Crystal & Space group & Case & Functional & Magnetic-ion contribution to the states at the poorer edge of that gap [%] \\
\hline
monoclinic Li2CoSnO4 & P2/m, monoclinic & - & PBEsol+DMFT at 600 K & 15 \\
monoclinic lead cobalt tungstate & C2/m, monoclinic & - & PBEsol+DMFT at 600 K & 5 \\
tetragonal Sr2FeO4 & I4/mmm, tetragonal & double counting: following, kelvin: 600 & PBEsol+DMFT at 600 K & 0.0 \\
KLi2FeO3 & Cmcm & - & PBEsol+DMFT at 600 K & 41 \\